## thermal ALD of Mo on Mo(321) from Mo((CH3)3CN)2(N(CH3)2)2, then O2, then H2, doses: 10 Pa for 2 s then 100 Pa for 10 s then 100 Pa for 10 s, with 5 s purges
a mean-field microkinetic model on rev-vdW-DF2 (worse than guessing on published processes) results
remark: this model missed its lab check; every site acts as a step edge in the model; the model has no sink for the precursor's carbon, so any that stays limits growth; saturation is unsure, as dense layers rebuild the surface; no growth of Mo, with solid MoO2 favoured; that may be false, as this functional puts deposition too far uphill
net Mo deposition per ALD cycle at 100 °C: 0.00 atoms/nm²
net Mo deposition per ALD cycle at 200 °C: 0.00 atoms/nm²